Calculations on the surface reaction Ir(cyclo[CCHCHCHCH])(CH$_2$CHCHCH$_2$)_ads → Ir(CH$_2$CHCHCH$_2$)_ads + cyclo[CCHCHCHCH]_ads on Ir(211) with harmonic transition-state theory on optB88-vdW//rev-vdW-DF2 (remark: the same calculation in rev-vdW-DF2 missed its lab check on barriers; an adsorbate's ring lies on the surface, and has nearly left its metal) yield a log₁₀ of the forward rate constant k$_f$ (s⁻¹) at 200 °C of -0.2, a log₁₀ of the forward rate constant k$_f$ (s⁻¹) at 300 °C of 2.3 and a log₁₀ of the forward rate constant k$_f$ (s⁻¹) at 400 °C of 4.0.
Calculations on the etch step *YF2 + HF(g) → *YF2-F + H (on 1 O) (HF splitting its H-F bond) on fluorinated bixbyite Y2O3(111), with 9.3 F per nm² (at a site with one Y that starts bonded to O at 2.20, O at 2.22, O at 2.28, O at 2.33, F at 2.29 and F at 2.38 Å, 1.94 nm² cell) with r2SCAN+rVV10 (remark: the surface has many forms, and lower ones may exist) yield a change in zero-point energy upon adsorption, before reaction of 0.09 eV and a zero-point term in the energy of reaction, referenced to the separated reactants of 0.10 eV.
With r2SCAN-D4//ωB97X-D3(BJ), we obtain for the gas-phase ligand-exchange reaction TaH$_3$(CH$_3$O)$_2$ + BH$_3$ → TaH$_4$(CH$_3$O) + BH$_2$OCH$_3$ (remark: not checked against measurements) a 298 K reaction enthalpy of 52.9 kJ/mol.
With r2SCAN with HSE06 band edges, we obtain for interstitial chromium (Cr$_{i}$) in quartz (silica) (space group P3$_2$21, #154) (remark: a lower state may be missing; less sure for a partly filled d or f shell; the host's gap may be too narrow; the guest may have taken a host atom's site) a transition level (0/2-) above E$_v$ of 7.01 eV and a transition level (0/2-) below E$_c$ of 0.78 eV.
Calculations on C on N's site next to Ti on Al's site in wurtzite AlN (space group P63mc) (charge +1, spin 1/2, about C3v symmetry, nucleus: N with 4 Al at 1.89 to 1.93 Å, 5.04 Å from the atom with the most spin) with DD-PBE0 on HSE06 geometries yield a ¹⁴N Fermi contact hyperfine constant of 0.28 MHz, a nitrogen-14 anisotropic hyperfine parameter (A∥ − a)/2 of 0.32 MHz, a ¹⁴N nuclear quadrupole coupling constant of 0.23 MHz and a local spin population from Voronoi analysis of 0.005 electrons.
With RPBE//r2SCAN+rVV10, we obtain for the reaction O-ZnEt* + H2O → O-Zn(OH)* + C2H6 (co-reactant's ligand exchange; following O-H* + ZnEt2 → O-ZnEt* + C2H6; the grafted Zn is bonded to one O and two OH of the surface) on hydroxylated Al$_2$O$_3$(0001) of the α phase, with 15.3 bridging OH groups per nm² (1.37 nm² cell) (remark: not checked against measurements; the reference surface relaxed to a lower form) an adsorption energy E$_{ads}$ of the reactant (negative = exothermic) of -0.25 eV, a ΔE from infinitely separated reactants to infinitely separated products of -0.71 eV, a reaction energy ΔE$_r$ before product desorption, referenced to the separated reactants of -0.54 eV and a desorption energy of the gas-phase product of -0.17 eV.
With r2SCAN+rVV10 + transition-state theory with a kT/h prefactor, we obtain for a near-interface Si dangling bond with three O back-bonds at SiO$_2$/Si-strained Si$_{0.5}$Ge$_{0.5}$(001) (3.6 Å into the amorphous SiO2 from interface 2, total charge 0, reaction: Si-H + H2O → Si-OH + H2) (remark: one path at one site in one model; an end point may not be fully relaxed; the products have a lower arrangement; not checked against measurements) a log10 k_−1 (k_−1 in s⁻¹, reverse step, ZPE-corrected) at 125 °C of -12.6 and a log10 k_−1 (k_−1 in s⁻¹, reverse step, ZPE-corrected) at 400 °C of -2.0.
With HSE06, we obtain for Be on Ga's site in wurtzite GaN (space group P63mc) (charge 0, spin 1/2, about C3v symmetry, nucleus: Ga with 4 N at 1.95 Å, 2.98 Å from the atom with the most spin) (remark: the isotropic part lacks core polarization) a ⁶⁹Ga A-tensor eigenvalue of least magnitude of -4.67 MHz, an intermediate-magnitude principal value of the ⁶⁹Ga hyperfine tensor of -5.67 MHz and a principal value of A(⁶⁹Ga) with the greatest magnitude of -5.67 MHz.